Computed values

formula; case; theory; remark; result
an O vacancy in a stack of orthorhombic Hf0.5Zr0.5O2 between W(001) electrodes; 6.5 Å from the electrode's outer plane at interface 2, in the orthorhombic Hf0.5Zr0.5O2, at a site bonded to 2 Hf + 1 Zr, 7.5×10¹³ per cm²; r²SCAN; one site in one model; "defect charge state with EF aligned to the electrode Fermi level 2 e; number of electrons donated to the metal gate by the defect, Bader partitioning 0.54; smallest hafnium–zirconium distance spanning the vacancy 3.78 Å"
bare W(110) surface; "MoO2Cl2 adsorbed on a full inhibitor layer of acetylacetone (enol) (bound by Hacac → C5H7O2* + ½ H2; 2.7 per nm²), less one molecule per cell,, in-plane cell area 1.48 nm²"; optB88-vdW//r2SCAN+rVV10; "not checked against measurements; its electronic state is in doubt"; molecular adsorption energy (negative if bound) -4.96 eV
the reaction AlH2(EtCp)* → AlH2* + (EtCp)* on Al/Ir-terminated IrAl(110); -; r2SCAN+rVV10//rev-vdW-DF2; "this method puts whole depositions too far uphill; a bond is so stretched that an adsorbate may be little more than its pieces; a pose with a barely broken bond is lower"; reaction energy for separately adsorbed reactants and products -0.73 eV
freestanding (10-10)-oriented film of wurtzite GaN (P63mc, 6 cation layers thick); (2×1) surface cell of 33 Å², 3 H2O adsorbed per side; r2SCAN+rVV10; this method missed its lab check; "specific surface energy (mean of both faces, relative to the crystal and free H2O at 0 K) -0.9 J m⁻²; ΔE_ads per H2O vs. the bare slab (exothermic if negative) -2.045 eV"
N_O in amorphous In-Ga-Zn-O (In:Ga:Zn = 5:1:6); O site originally coordinated by three In atoms at 2.14, 2.20 and 2.21 Å; DD-PBE0; "a learned potential made the glass; not checked against measurements, and a related check on crystals missed; a single hole may be bound too weakly; one site in one model"; correlation energy U -0.60 eV
OH-terminated m-HfO2(001) (7.6 bridging OH nm⁻²); "N atom (in C6H18N3Sn; bonded to 2 C and Sn, and to Hf of the surface) of the adsorbed product of the step O-H* + Sn(NMe2)4 → O-Sn(NMe2)3* + HNMe2, coverage 0.95 × 10¹⁴ cm⁻²"; r2SCAN on r2SCAN+rVV10 geometries; the product may have lower forms; "Bader effective charge of nitrogen in the ground state -1.25 e; N Bader charge (core-hole state, incl. hole charge) -1.19 e; core-hole-induced increase in the adsorbate's Bader electron count (overestimates CT) 0.21"
substitutional Cl on the Ru site at the Σ5(210)[001] symmetric tilt grain boundary of CsCl-type RuAl; GB solute coverage = 2.51 atoms nm⁻²; PBEsol + Landauer transport; "the same calculation in r2SCAN missed its lab check on pure metals' clean boundaries; the solute changed the boundary's structure; may not be converged"; "segregation-induced change in GB specific resistance -0.050 fΩ m²; resistance-area product 1.65 fΩ m²; ⟨R⟩, average electron reflection probability 68.9 %; ballistic Landauer conductance per unit area 0.4176 ×10¹⁵ S/m²"
dissociative electron ionisation of an isolated SiH2FCl molecule into SiH2F⁺, atomic chlorine and 2 outgoing electrons; -; PBE0-D3(BJ)//ωB97X-D3(BJ); not checked against measurements; 0 K thermochemical threshold energy 12.98 eV